Crystal	Space group	Theory	Energy of formation [eV/atom]
Mg3Lu3Ir2Au	P-62m, #189	r2SCAN	-0.74